DFT results

hexagonal CaCuGe (space group P-6m2, #187); mBEEF (remark: doubtful: it relaxed to a cell whose proportions differ from the given one's by over 8%); E_f -0.47 eV atom⁻¹
HgMg3TeSe3 (space group Amm2); PBEsol; E_f -0.88 eV atom⁻¹
hexagonal YZr2Al6 (space group P6/mmm, #191); r²SCAN+SOC; E_f -0.51 eV atom⁻¹
trigonal Rb2LiAlH6 (space group P-3m1, #164); r²SCAN; E_f -0.36 eV atom⁻¹
trigonal Cd5MgS4Te2 (space group P3m1, #156); vdW-DF3-opt1; E_f -0.69 eV atom⁻¹
tetragonal W2TaMo3 (space group P4mm, #99); PET-OMat-S (machine-learned potential); E_f -0.08 eV atom⁻¹
trigonal InGaAl2Sb4 (space group P3m1, #156); r²SCAN; E_f -0.23 eV atom⁻¹
BaSrMgSb2 (space group Cmc21); HSE06; E_f -1.12 eV atom⁻¹
trigonal NaCu3S2 (space group P-3m1, #164); LDA (remark: doubtful: it relaxed to a cell whose proportions differ from the given one's by over 8%); E_f -0.35 eV atom⁻¹
Ga3Al2BP6 (space group P3m1); BEEF-vdW; E_f -0.36 eV atom⁻¹
hexagonal TiNiGe (space group P-62m, #189); PBEsol; E_f -0.72 eV atom⁻¹
triclinic CsSnS3 (space group P-1, #2); PBEsol; E_f -0.76 eV atom⁻¹